Computed values

formula; space group; functional; remark; enthalpy of formation [eV atom⁻¹]
Ba3 Ge1 O1; #221; PBEsol; -; -1.3
Sr3Nb2TiO9; P-3m1; MACE-MPA-0 (machine-learned potential); -; -3.0
HfFeAs (hafnium iron arsenide); #189; MS1; "not the ground state; doubtful"; -0.8
Zr4AuCu intermetallic; #97; SevenNet-l3i5 (machine-learned potential); -; -0.2